Calculations on the elementary step CHCHCHCHCCCHCH* → CHCHCCCHCH* + C2H2* on Si-terminated IrSi(011) (b < a < c setting) with optB88-vdW//rev-vdW-DF2 (remark: the same calculation in rev-vdW-DF2 missed its lab check) yield an activation barrier from the adsorbed reactant of 1.30 eV. Calculations on the etch step (*O)3Si(OH) + HF(g) + NH3(g) → (*O)3SiF + H2O(g) + NH3(g) (HF replacing OH, with NH3 as the proton's relay) on amorphous SiO2 with 4.1 OH per nm² (at a site where one Si atom starts bonded to O at 1.60, O at 1.63, O at 1.64, O at 1.64 Å, 1.45 nm² cell) with transition-state theory on ωB97M-V//r2SCAN+rVV10 with a CCSD(T) cluster correction (remark: r2SCAN+rVV10 missed its lab check on barriers; a higher saddle may lie on the way; one patch of a glass that a learned potential made; one site of one small amorphous model; the products lie above the transition state; the surface is metastable, as it has a lower form) yield a log10 of the rate constant of crossing the barrier in s⁻¹ (from the adsorbed state, 25 °C) of -2.7, a log10 of the rate constant of crossing the barrier in s⁻¹ (from the adsorbed state, 250 °C) of 3.8 and a log10 of the rate constant of crossing the barrier in s⁻¹ (from the adsorbed state, 600 °C) of 7.4. Calculations on W substituted for Ti at the (113) twin boundary in TiSi2 (C54 structure) (2.79 solutes/nm², a < b < c setting) with PBEsol + Landauer transport (remark: the same calculation in r2SCAN missed its lab check on pure metals' clean boundaries; the solute hardly binds there; the solute's site lies off the boundary plane; may not be converged) yield a specific resistance added to the clean boundary's of 0.4 fΩ m², a specific resistance of 2.06 fΩ m², a mean electron reflection probability of 55.3 % and a Landauer conductance per area of 0.2683 ×10¹⁵ S/m². Calculations on zinc blende Al0.83Sc0.17N with O on 6.25% of the anion sites and compensating vacancies on 2.08% of the cation sites (fully relaxed, single Al39Sc8N45O3 SQS) with r2SCAN+rVV10 (remark: not checked against measurements) yield an energy relative to the wurtzite phase of 73.5 meV per formula unit. With transition-state theory on PBE0-D3(BJ) with Lindemann falloff, we obtain for the gas-phase reaction AlH2(MeCp) → AlH + cyclo[C(CH3)CHCH2CHCH] (remark: the same calculation in ωB97M-V missed its lab check on main-group rates; the saddle lies below the separated products; a bond opens before this saddle, over an unknown barrier) a log10 of an upper bound on the rate constant in s⁻¹ (300 °C, in 100 Pa of N2) of -5.3. Calculations on CN* on the Si-terminated hexagonal MoSi2(10-11) surface with rev-vdW-DF2 (remark: the surface itself rearranges) yield a net Bader charge on the adsorbate of -1.01 e, a work function change on adsorption (one adsorbate per 1.07 nm²) of 0.01 eV and a highest harmonic wavenumber of the adsorbate of 1801 cm-1. Calculations on cyclo[C(CH)CCCHCH] adsorbed on Si-terminated PtSi(011) (axes b < a < c) with RPBE//rev-vdW-DF2 (remark: the same calculation in rev-vdW-DF2 missed its lab check) yield a formation energy (against CH4(g) and H2(g)) of 9.48 eV. Calculations on the dissociation of adsorbed RuOF2 into adsorbed RuF2 and O on Ru(0001) with rev-vdW-DF2 (remark: this method missed its lab check; further bonds break past the saddle) yield an activation barrier from the adsorbed reactant of 0.36 eV and an energy of the transition state relative to the gas-phase reactant of -3.86 eV. With rev-vdW-DF2, we obtain for SiH3SiH adsorbed on Si-terminated MnP-type RhSi(011) (axes b < a < c) (remark: some starts fell apart, so it may be short-lived) a net Bader charge on the adsorbate of 0.41 e, a work function change on adsorption (one adsorbate per 1.58 nm²) of -0.03 eV and a highest harmonic wavenumber of the adsorbate of 2093 cm-1. Calculations on cleavage of Ti(CH2)Cl3* into TiCl3* and CH2* on γ-TiAl(110) terminated by Al with RPBE//rev-vdW-DF2 (remark: the saddle has no imaginary mode on a rigid slab) yield an activation barrier from the adsorbed reactant of 0.16 eV. Calculations on In2O3:Si (Ia-3, 6.25% of In sites, [Si] = 1.9×10²¹ cm⁻³) (neutral dopant in a periodic supercell, site coordinated by 6 O, undoped r2SCAN lattice parameters, site symmetry -3, without SOC) with TASK on r2SCAN geometries (remark: the same calculation in HSE06 missed its lab check; another form is close in energy, and other methods may prefer it) yield a rise of the absorption edge (undoped host with as many electrons in rigid bands) of 1.623 eV, an optical effective mass (undoped host with as many electrons in rigid bands) of 0.461 m_e and a unscreened plasma energy (undoped host with as many electrons in rigid bands) of 2.39 eV. Calculations on the gas-phase dissociative electron attachment e⁻ + Pt(acac) → Pt⁻ + acac (acac: acetylacetonato) with ωB97M-V//ωB97X-D3(BJ) (remark: not checked against measurements) yield a thermochemical threshold energy at 0 K of 1.06 eV. With harmonic transition-state theory on RPBE//rev-vdW-DF2, we obtain for the splitting of Nb(CH3)3* into Nb(CH3)2* and CH3* on the NbSi2(10-12) surface with silicon as the outermost layer (remark: the surface itself rearranges; an earlier saddle may be higher; only an estimate, as no saddle converged) a log10 of the forward rate constant in s⁻¹ (200 °C) of 11.7, a log10 of the forward rate constant in s⁻¹ (300 °C) of 12.0 and a log10 of the forward rate constant in s⁻¹ (400 °C) of 12.2. With r2SCAN on HSE06 geometries, we obtain for Cd on Si's site in diamond cubic Si (space group Fd-3m) (charge +1, spin 3/2, about Td symmetry, nucleus: Si with 4 Si at 2.35 Å, 7.72 Å from the atom with the most spin, mean of 12 alike) a net spin on the atom (in its Voronoi cell) of 0.016 electrons. With HSE06 + transition-state theory with r2SCAN prefactors, we obtain for H_i in amorphous InGaZnO4 generated with a cooling rate of 270 K/ps (168-atom model no. 2) (remark: a learned potential made the glass; the activation energy is too high, to judge by measurements) a log10 of the defect's diffusivity in cm²/s (at 200 °C, Fermi level at the conduction band minimum, with trapping at charge -1) of -17.3 and a log10 of the defect's diffusivity in cm²/s (at 400 °C, Fermi level at the conduction band minimum, with trapping at charge -1) of -12.5. Calculations on Ga on Mg's site in MgO (space group Fm-3m) (charge +1, atom: O with 1 Ga at 2.03 Å and 5 Mg at 2.12 to 2.20 Å, 2.0 Å from the defect) with r2SCAN yield a Bader charge of O (ground state) of -1.59 e and a change in the Bader charge of O (from the perfect crystal) of 0.08 e. Calculations on Si on N's site in wurtzite GaN (space group P63mc) (net spin 0 μB at charge +3 and 1 μB at charge +2) with HSE06 + one-dimensional multiphonon theory (remark: it has rearranged away from the named sites; one charge is never the lowest (negative U); the same atoms are lower as another defect; from an extrapolated curve; other routes probably dominate; such values missed their lab check badly, and real capture can be far faster) yield a direct multiphonon capture cross-section at 300 K (electron capture at charge +3) of 4.6e-21 cm², a direct multiphonon capture cross-section at 150 K (electron capture at charge +3) of 9.8e-22 cm², a direct multiphonon capture cross-section at 450 K (electron capture at charge +3) of 2.2e-20 cm², a direct multiphonon capture coefficient at 300 K (electron capture at charge +3) of 1.2e-13 cm³/s and an activation energy of the capture cross-section near 300 K (electron capture at charge +3) of 0.09 eV. With CCSD(T)//ωB97X-D3(BJ), we obtain for gaseous BHCl (name: chlorohydridoboron) (remark: not checked against measurements) a vertical ionization energy of 8.66 eV, an adiabatic electron affinity of 0.72 eV and an anion vertical detachment energy of 1.28 eV. Calculations on an O vacancy with 2 added H near the a-SiO2/a-InGaZnO4 interface (model 2) (at a depth of 1.8 Å in amorphous SiO2 from interface 2) with HSE06 (remark: one site in one model) yield a net spin moment (charge state +2) of 0.00 μB. Calculations on an ordered monolayer of the phosphonic acid C12H27O3P (R-PO(OH)2 → RPO3H* + H*, R = dodecyl, H* on a surface anion) on clean monoclinic HfO2(-111) (4.58 molecules per square nanometre, with 2 in the computational cell) with r2SCAN+rVV10 on rev-vdW-DF2 geometries (remark: this kind of calculation missed its lab check; such changes were mostly too negative; a proton has passed between the heads, so the equation gives their average form) yield a change in work function on coating (the step in the vacuum level, with no band bending) of -1.26 eV. Calculations on heavily Sn-doped Si3Ge (P-4m2) with 2.08% substitution on the Si sublattice (7.5×10²⁰ cm⁻³) (ordered alloy, periodic array of neutral dopants, site beside 2 Si and 2 Ge, at the undoped r2SCAN lattice, site symmetry mm2, no spin-orbit coupling) with LAK on r2SCAN geometries (remark: not checked against measurements; another form is close in energy, and other methods may prefer it) yield a shift of the valence band edge on doping (aligned at the host's cores) of 0.034 eV, a spectral weight kept by the valence band edge of 98 %, a share of the valence band edge on Sn of 3.7 %, a shift of the conduction band edge on doping (aligned at the host's cores) of 0.001 eV, a spectral weight kept by the conduction band edge of 98 % and a share of the conduction band edge on Sn of 1.8 %. With LDA, we obtain for polar orthorhombic (Pca21) ZrO2 with Sc on 6.25% of the cation sites and Ta on 6.25% of the cation sites (stress-free, one quasi-random Zr28Sc2Ta2O64 cell, single domain, axis 1 the long one and 3 along the polarization as counted from fluorite) (remark: not checked against measurements) an elastic constant C44 of 86 GPa, an elastic constant C55 of 93 GPa and an elastic constant C66 of 130 GPa. With r2SCAN, we obtain for the Al-terminated θ-CuAl2(110) / C54 TiSi2(001) junction (listed from the bottom up, strained by up to 1.4%, each crystal's close-packed rows turned from the last one's by 1°, with a the shortest axis and c the longest) (remark: an idealized interface; a lower structure may exist) a net Bader charge per area of the lower CuAl2 of 0.7 e/nm² and a net Bader charge per area of the upper TiSi2 of -0.7 e/nm². Calculations on the reaction Si-N + NH3 → Si-NH2 + H-N of one molecule with one Si-N bond in a-SiBCN (8 at.% H, Si28B24N54C8H10 supercell) (one representative 1.67 Å bond, attacked Si coordinated by 3 N and 1 C, leaving N by 3 Si at 124° and 140° to that bond) with rev-vdW-DF2 on r2SCAN+rVV10 geometries (remark: barely checked against measurements; the glass is a bond-switching model; other bonds change too; this glass's gap and easiest reactions may be those of defects; probably about 0.2 eV too low, to judge by coupled cluster on molecules; the attacked bond doesn't fully break) yield a transition-state energy (relative to the free gas and the empty glass) of 4.09 eV and an activation barrier (from the molecule's lowest state beside the bond) of 1.35 eV. Calculations on niobium-doped 2H-WSe2 (P63/mmc) at a doping level of 6.7×10²⁰ atoms/cm³ (4.17% W-site substitution) (neutral dopants periodically arranged in the layered bulk, cell fixed to the undoped r2SCAN+rVV10 one, spin-orbit interaction omitted) with LAK on r2SCAN+rVV10 geometries (remark: the same calculation in HSE06 missed its lab check) yield an optical effective mass (undoped host with as many holes in rigid bands) of 0.829 m_e and a unscreened plasma energy (undoped host with as many holes in rigid bands) of 1.06 eV. Calculations on the dissociation of adsorbed AlHCl2 into adsorbed AlCl2 and H on Cu(111) with harmonic transition-state theory on RPBE//rev-vdW-DF2 yield a log10 of the backward rate constant in s⁻¹ (300 °C, per site at unit coverages) of 11.0 and a log10 of the reaction probability per collision from the gas (300 °C) of 0.0. Calculations on the gas-phase reaction HfI4 + SiH(NH2)3 → HfHI3 + SiI(NH2)3 (second reactant: a molecular model of a hydride on nitride; surface modeled: silicon nitride) with ωB97M-V//ωB97X-D3(BJ) (remark: not checked against measurements; the saddle lies below the separated products; another of the model's groups binds in the highest saddle, which may lie too low) yield an activation enthalpy at 298 K (from separated reactants, singlet path) of -5.2 kJ/mol. Calculations on Si on W's site paired with one W vacancy in W5Si3 (space group I4/mcm) with r2SCAN + transition-state theory with r2SCAN vibrations (remark: this method missed its lab check on diffusion in compounds; a lower path may exist; an unusually large prefactor, for which the harmonic approximation is untested) yield a log10 of the defect's own diffusion coefficient in cm²/s at 300 °C (along c) of -29.2. With RPBE//rev-vdW-DF2, we obtain for the elementary reaction Al(CH3CH(CH2)CH3)3(ad) → Al(CH3CH(CH2)CH3)2(ad) + CH3CH(CH2)CH3(ad) on IrAl(110) (Al/Ir-terminated) (remark: no saddle, as the path falls straight to the products; the reactant is unbound in this method, so this means little; the top lies below the separated reactants or products) an energy of the proposed path's top above the adsorbed reactant of -0.25 eV. Calculations on Mo(PF3)6 (g) + 6 (CH3)2NNH2 (g) = Mo (s) + 12 HCN (g) + 6 PH3 (g) + 18 HF (g) with rev-vdW-DF2 (remark: this method missed its lab check, putting depositions too far uphill) yield an electronic reaction energy of 29.64 eV, a reaction free energy with each gas at 1 bar (200 °C) of 4.88 eV, a reaction free energy with each gas at 1 bar (300 °C) of 0.44 eV and a reaction free energy with each gas at 1 bar (400 °C) of -4.00 eV. Calculations on an In atom (bonded to 5 O; 3.72 Å from the defect) at an O vacancy (charge +2; the missing O was bonded to 1 In and 2 Zn; nearest metals In at 2.4 Å, Zn at 2.4 Å, Zn at 2.7 Å, In at 3.6 Å and In at 3.7 Å) in amorphous In-Zn oxide (In:Zn = 5:1) with LAK on r2SCAN geometries (remark: such values missed their lab check, which had only other elements; a learned potential made the glass) yield a quadrupole coupling C_Q of ¹¹⁵In of 225 MHz. Calculations on the reaction [C5H4N]* + Mo(PhEt)2 → [C5H4N]Mo(PhEt)* + PhEt (Mo(PhEt)2 = bis(ethylbenzene)molybdenum) at a full inhibitor layer of pyridine (bound by pyridine → C5H4N* + ½ H2; 4.5 per nm²) on pristine TiN(100) (simulation cell cross-section 1.78 nm²) with rev-vdW-DF2//r2SCAN+rVV10 (remark: not checked against measurements; from a constrained structure, not a true saddle; its electronic state is in doubt) yield an activation barrier (from the adsorbed state) of 6.17 eV.